Simulation summary

Crystal  Symmetry  System  Functional  Calculated Eg (direct) [eV]
GeSb2Se4  R-3m  -2.25% uniaxial strain along [0001]  PBE0  0.787